First-principles data

Compound	Space group	Functional	Result
CsCl-type PdAl	-	r²SCAN	DOS within ~0.2 eV of EF 0.299 states/eV per atom; mean Fermi velocity ⟨vF⟩ 11.02 10⁵ m/s
Sc4IrCu3	P4/mmm	PBEsol	DOS within ~0.4 eV of EF 0.736 states/eV per atom